MS-B86bl gives a neutral Ga vacancy in Sc3ZnGa2 (P4/mmm) (24-atom cell, from the pure elements) (remark: doubtful: it includes the strain energy of another functional's geometry) a defect formation energy of 1.5 eV.

hybrid DFT (HSE06) predicts that a neutral niobium vacancy defect (site 1 of 3) in Nb10Ge7 (#162) (34-site supercell, μ_Nb at the Nb-rich limit) (remark: doubtful: it includes the strain energy of another functional's geometry) has a defect formation energy of 2.1 eV.

DFT (r2SCAN) gives a neutral antimony vacancy defect (site 1 of 3) in In2Al2PSb3 (#6) (32-atom cell, chemical potentials of the pure elements) (remark: doubtful) a defect formation energy of 1.6 eV.

DFT-PBEsol gives a neutral copper antisite on the yttrium site in Mg3Y3CuSi2 (#189) (27-atom cell, chemical potentials of the pure elements) a defect formation energy of 2.8 eV.

SevenNet-l3i5 (machine-learned potential) gives a neutral nitrogen vacancy defect in Th2NAsO (#156) (30-atom cell, chemical potentials of the pure elements) a defect formation energy of 3.4 eV.

hybrid DFT (HSE06) gives a neutral hydrogen interstitial in LuPb2SbO6 (#12) (30-atom cell, chemical potentials of the pure elements) (remark: doubtful: it includes the strain energy of another functional's geometry) a defect formation energy of 2.7 eV.

DFT-PBEsol predicts that a neutral Zn-on-Mg antisite (next to 4 S) in Mg3Zn3S5Se (Cm) (36-atom cell, from the pure elements) has a defect formation energy of 1.2 eV.

DFT (LDA) predicts that a neutral silicon vacancy defect (site 1 of 3) in Ca2TaPt3Si4 (#115) (40-atom cell, chemical potentials of the pure elements) (remark: doubtful: it includes the strain energy of another functional's geometry) has a defect formation energy of 1.8 eV.

hybrid DFT (HSE06) gives a neutral boron interstitial in La2Ir3CuP4 (#115) (30-atom cell, chemical potentials of the pure elements) (remark: doubtful: it includes the strain energy of another functional's geometry) a defect formation energy of 1.7 eV.

optB88-vdW gives a neutral germanium vacancy defect in LaRu2GeN (#63) (30-atom cell, chemical potentials of the pure elements) (remark: doubtful: it includes the strain energy of another functional's geometry) a defect formation energy of 2.8 eV.

hybrid DFT (HSE06) predicts that a neutral calcium antisite on the gallium site in BaCaPt2Ga2 (#164) (24-atom cell, chemical potentials of the pure elements) (remark: doubtful: it includes the strain energy of another functional's geometry) has a defect formation energy of 1.1 eV.

DFT (LDA) predicts that a neutral silicon vacancy defect (next to 10 Mo) in Mo10Si5P (#5) (32-atom cell, chemical potentials of the pure elements) (remark: doubtful: it includes the strain energy of another functional's geometry) has a defect formation energy of 3.3 eV.

DFT-PBEsol predicts that a neutral calcium vacancy defect (next to 4 Au and 3 Ga) in Ca4AuGa3 (#25) (32-atom cell, chemical potentials of the pure elements) has a defect formation energy of 2.2 eV.

DFT (r2SCAN) gives a neutral Cd vacancy (site 6 of 7) in Cd7SnS2Se6 (Cm) (32-atom cell, from the pure elements) a defect formation energy of 1.5 eV.

hybrid DFT (HSE06) predicts that a neutral silicon antisite on the iridium site in ThIrSi3 (#107) (25-atom cell, chemical potentials of the pure elements) (remark: doubtful: it includes the strain energy of another functional's geometry) has a defect formation energy of 4.8 eV.

SevenNet-0+D3(BJ) (machine-learned potential) gives a neutral potassium vacancy defect in K2Pb2O3 (#199) (28-atom cell, chemical potentials of the pure elements) a defect formation energy of 2.7 eV.

DFT (r2SCAN) predicts that a neutral scandium antisite on the rhodium site in Sc2Rh6B (#225) (36-atom cell, chemical potentials of the pure elements) has a defect formation energy of -0.1 eV.

hybrid DFT (HSE06) predicts that a neutral As vacancy (site 3 of 4) in In7GaP2As6 (Pmm2) (32-atom cell, from the pure elements) (remark: doubtful: it includes the strain energy of another functional's geometry) has a defect formation energy of 3.0 eV.

hybrid DFT (HSE06) predicts that a neutral platinum vacancy defect in PtPd9Zn2 (#123) (48-atom cell, chemical potentials of the pure elements) (remark: doubtful: it includes the strain energy of another functional's geometry) has a defect formation energy of 1.2 eV.

DFT-PBEsol predicts that a neutral S vacancy (site 1 of 3) in TiSn3S6Se2 (C2) (24-atom cell, from the pure elements) has a defect formation energy of 1.0 eV.

MACE-MPA-0 (machine-learned potential) gives a neutral ruthenium antisite on the barium site (9-fold site) in Ba3LaRu2O9 (#194) (30-atom cell, chemical potentials of the pure elements) a defect formation energy of 7.2 eV.

DFT-PBEsol predicts that a neutral barium vacancy defect in Ba2ZnAl7 (#115) (40-atom cell, chemical potentials of the pure elements) (remark: doubtful) has a defect formation energy of 3.5 eV.

MACE-MPA-0 (machine-learned potential) predicts that a neutral Sb-on-Cu antisite in AgCuSbS4 (Imma) (28-atom cell, from the pure elements) (remark: doubtful) has a defect formation energy of 0.1 eV.

DFT (r2SCAN) predicts that a neutral Au vacancy in BaAuSn (Imm2) (24-atom cell, from the pure elements) has a defect formation energy of 1.3 eV.

DFT (r2SCAN) gives a neutral arsenic vacancy defect (4-fold site) in CsZn4As3 (#123) (32-atom cell, chemical potentials of the pure elements) a defect formation energy of 2.3 eV.

PET-OMat-S (machine-learned potential) gives a neutral Pt vacancy in PtAu (P63/mmc) (48-atom cell, Pt-rich) a defect formation energy of 1.1 eV.

SevenNet-0 (machine-learned potential) predicts that a neutral iodine interstitial in VCl2I (#38) (32-atom cell, chemical potentials of the pure elements) (remark: doubtful: it includes the strain energy of another functional's geometry) has a defect formation energy of 1.0 eV.

DFT (LDA) predicts that a neutral Mo vacancy (site 4 of 4) in TiMo7 (P4/mmm) (32-atom cell, Ti-rich) (remark: doubtful: it includes the strain energy of another functional's geometry) has a defect formation energy of 3.8 eV.

DFT-PBEsol predicts that a neutral gallium vacancy defect (site 1 of 4) in Ga4Al4P7As (#160) (48-atom cell, chemical potentials of the pure elements) has a defect formation energy of 4.3 eV.

PET-MAD-S 1.6 (machine-learned potential) predicts that a neutral silicon vacancy defect in Sr2IrCoSi2 (#115) (24-atom cell, chemical potentials of the pure elements) has a defect formation energy of 3.0 eV.

r²SCAN+rVV10 gives a neutral chromium vacancy defect in W2CrSe4Te2 (#156) (36-atom cell, chemical potentials of the pure elements) (remark: doubtful) a defect formation energy of -0.4 eV.

DFT (r2SCAN) predicts that a neutral gallium vacancy defect in CsGaSe2 (#15) (32-atom cell, chemical potentials of the pure elements) has a defect formation energy of 3.9 eV.